Computed values

Q: What does r2SCAN+rVV10 with HSE06 band edges give for a S-on-Mo antisite defect (SMo) in molybdenum sulfide selenide (space group P3̄m1, trigonal) (remark: further charges may be stable)?
A: The trap level Et − Ev (0/−1) is 0.68 eV, the trap depth Ec − Et (0/−1) is 0.62 eV, the trap level Et − Ev (−1/−2) is 1.20 eV and the trap depth Ec − Et (−1/−2) is 0.09 eV.

Q: What does DFT-HSE06 give for interstitial Cu in MgSO4 (space group Pnma) (remark: further charges may be stable)?
A: The trap level Et − Ev (+2/+1) is 1.91 eV, the trap depth Ec − Et (+2/+1) is 5.93 eV, the trap level Et − Ev (+1/−1) is 5.98 eV and the trap depth Ec − Et (+1/−1) is 1.86 eV.